Within r2SCAN, an O atom (bonded to 1 In and 2 Ga; 2.93 Å from the defect) at an O vacancy with one H 3.4 Å away (charge +1; as H on metal; the missing O was bonded to 1 In and 3 Ga; the metals nearest to the vacant site are Ga at 1.8 Å, Ga at 2.0 Å, Ga at 2.2 Å, In at 2.7 Å and Ga at 3.3 Å) in amorphous InGaO_x (In/Ga = 1/2) (remark: not checked against measurements; a learned potential made the glass; without the cell's charged background, about 0.2 eV higher per unit of positive charge; with the core hole its sign may differ) is found to have an initial-state oxygen 1s core-electron binding energy minus its mean value in the film without defects of -0.97 eV and a change in the atom's initial-state O 1s binding energy on introducing the defect of -0.33 eV.